Computed values

According to PET-OMat-S (machine-learned potential), N3NbTi2 (space group No. 139) has a bulk modulus K of 273 GPa.

According to PET-MAD-S 1.6 (machine-learned potential), Ga2PSb (space group No. 115) has a bulk modulus K of 61 GPa.